We ran HSE06 ΔSCF on r2SCAN+rVV10 geometries on an F atom (bonded to 2 Hf of the surface; F-surface Hf 2.06 to 2.16 Å) of reacted ClF3 (split into ClF (on O) and 2 × F (on Hf)) on bare monoclinic-phase HfO2 (001) substrate (coverage 0.95 per nm²) (remark: its lab check passed, but had no case like this; the surface is metastable, as it has a lower form; other products may be lower) and found that its binding energy E_b of the fluorine 1s level with respect to the vacuum level of the surface without adsorbates (calibrated to one measured line) is 690.39 eV.
We ran DFT (r2SCAN) on Zn impurity in hexagonal VN (P-6m2) (rich limits set by the pure elements or spontaneous vacancies, ignoring other compounds) (remark: this method missed its lab check; a structure wasn't relaxed in its final electronic state; this route is in doubt) and found that its equilibrium E_a for V-vacancy-assisted diffusion from the ground-state site, V-rich is 6.66 eV, its equilibrium activation energy Q for diffusion via N vacancies in the V-rich limit, measured from its lowest-energy site is 5.78 eV, its equilibrium activation energy Q for diffusion via V vacancies in the N-rich limit, measured from its lowest-energy site is 3.95 eV and its N-rich equilibrium activation enthalpy of diffusion via V_N, with its most stable site as the zero of energy is 13.90 eV.